Simulation summary

Rh2Si(100) surface (Fm-3m) by DFT (PBEsol) => specific surface energy 2.26 J/m^2